DFT results

Within SevenNet-0 (machine-learned potential), ZrFePt4 in F-43m is found to have a formation energy per atom of -0.44 eV per atom.
NiIr5 in #38 was studied in MACE-MPA-0 (machine-learned potential), where its formation energy per atom equals 0.06 eV per atom.
Within GGA-PBEsol, RbCs3O8 in #5 is found to have a formation energy per atom of -0.85 eV per atom.
Within r²SCAN, Ag2AlGaSTe3 in P1 is found to have a formation energy per atom of -0.46 eV per atom.
Within r²SCAN, LuTaO4 in I41/amd is found to have a formation energy per atom of -3.40 eV per atom.
Within MACE-MPA-0 (machine-learned potential), MgBeZn2Se4 in Aem2 is found to have a formation energy per atom of -0.85 eV per atom.
Within GGA-PBEsol, rocksalt mercuric oxide (started as I4/mmm) is found to have a formation energy per atom of -0.27 eV per atom. In the lab, HgO (hexagonal) shows a formation enthalpy of -21.4 kcal/mol (red form).
TaSr5Sb3O15 in #156 was studied in MACE-MPA-0 (machine-learned potential), where its formation energy per atom equals -2.49 eV per atom.
MnLiN in #31 was studied in SevenNet-0 (machine-learned potential) (remark: doubtful: it relaxed to a cell whose proportions differ from the given one's by over 8%), where its formation energy per atom equals -0.51 eV per atom.
Within MACE-MPA-0 (machine-learned potential), NiGe3S4 in Pmmm is found to have a formation energy per atom of -0.15 eV per atom.
Within RPA@r2SCAN, Sb2Au2Sn in #156 is found to have a formation energy per atom of 0.09 eV per atom.
Within LDA, Ruddlesden–Popper Cd2K3F7 in #139 is found to have a formation energy per atom of -2.75 eV per atom.
C12H10Cl2ZnN2O4 in #2 was studied in r2SCAN+D3(BJ), where its formation energy per atom equals -0.47 eV per atom.
VInAgF6 in #216 was studied in SCAN (remark: doubtful: it includes the strain energy of another functional's geometry), where its formation energy per atom equals -2.37 eV per atom.
SnAsS3 in #12 was studied in r2SCAN+rVV10, where its formation energy per atom equals -0.28 eV per atom.
TiLaSbO6 in #149 was studied in r²SCAN, where its formation energy per atom equals -2.91 eV per atom.
Within GGA-PBEsol, InCdAg6 in #123 is found to have a formation energy per atom of -0.06 eV per atom.
Within r²SCAN, RhCu5 in P-3m1 is found to have a formation energy per atom of 0.03 eV per atom.
Within rMS-RPBEl, MgCdHgS3 in C2221 is found to have a formation energy per atom of -0.67 eV per atom.
Al2Ga3In2P7 in #160 was studied in PET-OMat-S (machine-learned potential), where its formation energy per atom equals -0.40 eV per atom.
Within WC, Fe2Ca3O5Cl2 in #139 (remark: doubtful: it includes the strain energy of another functional's geometry) is found to have a formation energy per atom of -2.40 eV per atom.
Within PET-OMat-S (machine-learned potential), CuNi2Mn3 in #156 is found to have a formation energy per atom of 0.04 eV per atom.
Fe2Ti2Zr2As3 in #44 was studied in GGA-PBEsol, where its formation energy per atom equals -0.84 eV per atom.
Within r²SCAN, CdSrBaP2 in #36 is found to have a formation energy per atom of -1.11 eV per atom.